## gaseous AsPh3
PBE0-D3(BJ) results
As-C bond distance, center to ligand: 1.953 Å
IAO charge on the central As: 0.54 e
Bader charge of the central As atom: 0.96 e

## gaseous AsMe2(SiMe3)
PBE0-D3(BJ) results
As-C bond distance, center to ligand: 1.974 Å
As-Si bond distance, center to ligand: 2.368 Å
IAO charge on the central As: 0.23 e
Bader charge of the central As atom: 0.10 e

## gaseous As(nPr)Cl2
PBE0-D3(BJ) results
As-C bond distance, center to ligand: 1.960 Å
As-Cl bond distance, center to ligand: 2.186 Å
IAO charge on the central As: 0.73 e
Bader charge of the central As atom: 1.19 e

## gaseous AsMe2(NiPr2)
PBE0-D3(BJ) results
As-C bond distance, center to ligand: 1.959 Å
As-N bond distance, center to ligand: 1.842 Å
IAO charge on the central As: 0.68 e
Bader charge of the central As atom: 1.13 e